Simulation summary

r²SCAN run on YbBr2 [Pbcn] finished: heat of formation = -2.3 eV atom⁻¹
GGA-PBEsol run on orthorhombic RbI3 [Pnma, No. 62], (001) face, 14.7 Å thick film finished: surface energy per unit area = 0.1 J/m²
r²SCAN run on rock-salt GaTe [Fm-3m, No. 225] finished: unit cell dimension a = 5.868 angstrom
BEEF-vdW run on rhombohedral LiNiF3 [R-3, No. 148], neutral Ni-site vacancy (V(Ni)) (site 2 of 2), pure-element reservoirs, 40-atom supercell (remark: doubtful: it includes the strain energy of another functional's geometry) finished: defect formation energy = 2.9 eV